Within DFT-HSE06, Na3MnH6 (R-3, No. 148) is found to have a heat of formation of -0.1 eV atom⁻¹.
Within DFT-PBEsol, YNi2GeP (I4mm) is found to have a heat of formation of -1.0 eV atom⁻¹.